* B$_6$C (R$\bar{3}$m): GW (G0W0@HSE06) calculated band-gap energy 0.36 eV